Simulation summary

Crystal & Symmetry & Case & Method & Remark & E_f [eV] \\
\hline
CuPt-ordered In2PAs & R3m & neutral In vacancy (next to 1 As and 3 P), 28-atom cell, from the pure elements & DFT-LDA & doubtful: it includes the strain energy of another functional's geometry & 4.44 \\
GeSb2Se2Te2 & R3m & neutral H interstitial (H_i), 28-atom cell, from the pure elements & vdW-DF-cx & doubtful: it includes the strain energy of another functional's geometry & 0.66 \\
Al4N3P & Pm & neutral N-on-P antisite (NP), under +1.5% of biaxial strain in the (001) plane (on the ordered crystal's own axes), 32-atom cell, from the pure elements & WC & doubtful: it includes the strain energy of another functional's geometry & -2.47 \\
V2HfSi & Fm-3m & neutral Si-site vacancy (v_Si), 32-atom cell, from the pure elements & PET-OMat-S (machine-learned potential) & - & 4.67 \\
Hf2Ti4C3N3 & Cm & neutral Hf-site vacancy (VHf) (next to 2 C and 4 N), 36-atom cell, from the pure elements & PET-MAD-S 1.6 (machine-learned potential) & - & 5.30 \\
MoSeTe & P-3m1 & neutral Mo-on-Se antisite, under +1.2% of biaxial strain in the (0001) plane (on the ordered crystal's own axes), 24-atom cell, from the pure elements & vdW-DF-C09 & doubtful: it includes the strain energy of another functional's geometry & 4.78 \\
Y3AlN4 & P-43m & neutral N-site vacancy (VN), 32-atom cell, from the pure elements & GGA-PBEsol & - & 2.97 \\
magnesium metasilicate (MgSiO3) & C2/m & neutral F interstitial (F_i), 30-atom cell, from the pure elements & r²SCAN+D4 & doubtful: it includes the strain energy of another functional's geometry & 1.40 \\
CdHg3Te4 & Pmm2 & neutral Cd-on-Hg antisite (CdHg) (site 1 of 4), 32-atom cell, from the pure elements & DFT-LDA & doubtful: it includes the strain energy of another functional's geometry & -0.44 \\
SiGe & Cm & neutral Si-site vacancy (VSi) (site 3 of 5), 30-atom cell, Ge-rich & DFT-LDA & doubtful: it includes the strain energy of another functional's geometry & 3.13 \\
YScInN3 & P3m1 & neutral Y-on-In antisite (YIn), 24-atom cell, from the pure elements & DFT-LDA & doubtful: it includes the strain energy of another functional's geometry & -4.12 \\
PtCoFe6 & R-3m & neutral Fe-site vacancy (VFe) (next to 3 Co, 10 Fe and 1 Pt), 32-atom cell, from the pure elements & GGA-PBEsol & - & 2.24 \\
IrCo2 & Immm & neutral Ir-site vacancy (VIr), under +4.5% of biaxial strain in the (010) plane, 24-atom cell, Co-rich & GGA-PBE & - & 2.20 \\
GeSi4 & Cm & neutral Li interstitial (Li_i), 30-atom cell, Si-rich & AM05 & doubtful: it includes the strain energy of another functional's geometry & 0.28 \\
divanadium hydride (V2H) & I41/amd & neutral H-site vacancy (v_H), 24-atom cell, V-rich & GGA-PBEsol & - & 0.18 \\
SiC & I-4m2 & neutral C vacancy, under +1% of biaxial strain in the (001) plane, 32-atom cell, Si-rich & RPBE & doubtful: it includes the strain energy of another functional's geometry & 4.10 \\
CoNi2TeO6 & R3 & neutral Ni interstitial, 40-atom cell, from the pure elements & GGA-PBE & doubtful & 2.20 \\
barium zirconium oxide (BaZrO3) & I4/mcm & neutral Zr-site vacancy (VZr), 30-atom cell, from the pure elements & DFT-LDA & doubtful: it includes the strain energy of another functional's geometry & 17.37 \\
WMo3S4Se4 & Cm & neutral Se-site vacancy (VSe) (site 2 of 4), 24-atom cell, from the pure elements & AM05 & doubtful: it includes the strain energy of another functional's geometry & 2.98 \\
Sn3SiGe4 & Cm & neutral Sn-site vacancy (VSn) (site 3 of 3), 32-atom cell, from the pure elements & PET-OMat-S (machine-learned potential) & - & 1.64 \\
C15 CaAl2 & - & neutral Al-on-Ca antisite (AlCa), 24-atom cell, Al-rich & r²SCAN & - & 0.85 \\
TaNb2N3 & P-6m2 & neutral Nb-site vacancy (VNb), 24-atom cell, from the pure elements & DFT-LDA & - & 4.30 \\
K5Cl3Br2 & C2/m & neutral K interstitial, 30-atom cell, from the pure elements & PET-OMat-S (machine-learned potential) & - & 1.51 \\
Ga5As4Sb & Cm & neutral As-site vacancy (VAs) (site 4 of 4), 30-atom cell, from the pure elements & WC & doubtful: it includes the strain energy of another functional's geometry & 2.72 \\